Simulation summary

## IrLaSi3 (space group I4mm, tetragonal), (100) surface plane, 4.3 Å film
PBEsol results
DOS within ~0.2 eV of E_F: 0.645 states/eV per atom

## ordered Sn0.25Si0.25Ge0.5 (space group P63mc, hexagonal), under +0.8% of biaxial strain in the (0001) plane (on the ordered crystal's own axes)
rev-vdW-DF2 results
DOS within ~0.4 eV of E_F: 0.084 states/eV per atom